Crystal; Space group; Theory; Remark; Energy relative to the P63mc (form 1) phase [meV/atom]
ZnTe; #194; r²SCAN+D3(BJ); doubtful: it includes the strain energy of another functional's geometry; 321.7
ZnSe; #194; SevenNet-l3i5 (machine-learned potential); -; 305.7